OH-terminated α-cristobalite SiO2(101) with 4.9 single Si-OH groups per nm², band of the twist of CH2 bonded to C and Mo (mixed with the rock of CH3 bonded to C; one mode per cell) at the reacting site after the step O-MoCl4* + AlEt3 → O-MoEtCl3* + AlEt2Cl (earlier: MoCl5 binds at O-H and loses Cl as HCl), A_cell = 1.6 nm²
functional: r²SCAN+rVV10
remark: not checked against measurements; the product may have lower forms
infrared intensity (per cell, field normal to the surface): 0.7 km/mol